Calculated properties

La26As13Te12Br (No. 146) by mBEEF => average DOS within approximately ±0.4 eV of the Fermi level 0.520 states/eV per atom
ZrMo2SiC4 (P3m1), (11-20) surface, 6.8 Å film by DFT-HSE06 (remark: doubtful) => computed minimum direct band gap 0.397 eV